DFT results

r2SCAN+rVV10 predicts that BiNb3Te3 [P63/m] has a bulk modulus of 68 GPa.